Computed values

r2SCAN gives Hf2WN (space group Immm) a frequency of the lowest Γ-point optical mode (negative values denote imaginary frequencies) of 117.0 1/cm.
r2SCAN gives Ti5In (space group P-62m) ((0001) biaxial strain, ε = +0.5%) a frequency of the lowest Γ-point optical mode (negative values denote imaginary frequencies) of 124.5 1/cm.
HSE06 gives TaRuNiCu (space group Pmmm) ((001) biaxial strain, ε_∥ = -2.4%, ε_⊥ = 0) a frequency of the lowest Γ-point optical mode (negative values denote imaginary frequencies) of 137.6 1/cm.
PET-OMAD-S (machine-learned potential) predicts that AuZn (space group P-6m2) has a frequency of the lowest Γ-point optical mode (negative values denote imaginary frequencies) of 144.7 1/cm.
r2SCAN predicts that Al5N2P2Sb (space group R3m) (+1.5% uniaxial strain along [11-20]) has a frequency of the lowest Γ-point optical mode (negative values denote imaginary frequencies) of 51.89 1/cm.
PBEsol gives TiAuZnAl (space group Pmmm) a frequency of the lowest Γ-point optical mode (negative values denote imaginary frequencies) of 96.70 1/cm.
PBEsol predicts that Ca3PBr3 (space group Pm-3m) has a frequency of the lowest Γ-point optical mode (negative values denote imaginary frequencies) of 37.73 1/cm, a relative permittivity ε_r (electronic contribution, averaged over directions) of 5.191, an isotropically averaged refractive index n(λ → ∞) of 2.278 and a birefringence Δn (n_e − n_o) of 0.000.
GFN1-xTB (tight binding) gives Sn6SiC (space group P3m1) ((0001) biaxial strain, ε = -0.75%) a frequency of the lowest Γ-point optical mode (negative values denote imaginary frequencies) of -37.02 1/cm.
HSEsol gives AlB2-type TaB2 (space group P6/mmm) a frequency of the lowest Γ-point optical mode (negative values denote imaginary frequencies) of 418.7 1/cm.
MACE-MPA-0 (machine-learned potential) gives MgCd3S2Se2 (space group R3m) (at the lattice parameters of MgPb3S2Se2) a frequency of the lowest Γ-point optical mode (negative values denote imaginary frequencies) of -49.73 1/cm.
PBEsol predicts that BeZnSeTe (space group Pmm2) (+1.2% uniaxial strain along [001]) has a frequency of the lowest Γ-point optical mode (negative values denote imaginary frequencies) of 81.36 1/cm, a mean κ_lat (T = 300 K) of 19.18 W m⁻¹ K⁻¹ and an average lattice thermal conductivity of the isotopically pure crystal at 300 K of 20.79 W m⁻¹ K⁻¹.
HSE06 gives Ta2PtPd (space group Cmmm) ((001) biaxial strain, ε_∥ = +1.5%, ε_⊥ = 0) a frequency of the lowest Γ-point optical mode (negative values denote imaginary frequencies) of 51.34 1/cm.
PET-OMat-S (machine-learned potential) predicts that HfPdZn2 (space group F-43m) has a frequency of the lowest Γ-point optical mode (negative values denote imaginary frequencies) of 118.5 1/cm.
r2SCAN gives InAl4P3As2 (space group R3m) (external pressure of 1.5 GPa) a frequency of the lowest Γ-point optical mode (negative values denote imaginary frequencies) of 49.72 1/cm.
rVV10 gives TeBr3 (space group Cm) (at 1.5 GPa) a frequency of the lowest Γ-point optical mode (negative values denote imaginary frequencies) of 38.17 1/cm.
HSE06 gives epsilon-Ag3Sn (space group Pmmn) (+1.5% uniaxial strain along [010], other dimensions held) a frequency of the lowest Γ-point optical mode (negative values denote imaginary frequencies) of 60.71 1/cm.
PET-OMat-S+D3(BJ) (machine-learned potential) gives Rb2CdCl2Br2 (space group I4/mmm) a frequency of the lowest Γ-point optical mode (negative values denote imaginary frequencies) of 40.90 1/cm.
PET-OMAD-S (machine-learned potential) gives K2MgCdAs2 (space group P-4m2) a frequency of the lowest Γ-point optical mode (negative values denote imaginary frequencies) of 84.18 1/cm.
PET-MAD-S 1.6 (machine-learned potential) gives CaZrCl6 (space group Fm-3m) a frequency of the lowest Γ-point optical mode (negative values denote imaginary frequencies) of -48.40 1/cm.
r2SCAN predicts that Ca3Ta2O8 (space group C2/m) (at the lattice parameters of Ca3V2O8) has a frequency of the lowest Γ-point optical mode (negative values denote imaginary frequencies) of -108.6 1/cm, a relative permittivity ε_r (electronic contribution, averaged over directions) of 3.594 and an isotropically averaged refractive index n(λ → ∞) of 1.896.
AM05+SOC gives antiperovskite Ca3SnO (space group Pm-3m) (remark: doubtful) a frequency of the lowest Γ-point optical mode (negative values denote imaginary frequencies) of 115.1 1/cm.
PBEsol predicts that SrZnAsF (space group P4/nmm) (at the lattice parameters of BaZnAsF) (remark: doubtful) has a frequency of the lowest Γ-point optical mode (negative values denote imaginary frequencies) of 49.53 1/cm.
PBEsol predicts that Na2HgGeSe4 (space group I-42m) has a frequency of the lowest Γ-point optical mode (negative values denote imaginary frequencies) of 32.42 1/cm.
r²SCAN+D3(BJ) gives N2O (nitrous oxide) (space group Pnma) (external pressure of 4 GPa) a frequency of the lowest Γ-point optical mode (negative values denote imaginary frequencies) of 41.74 1/cm.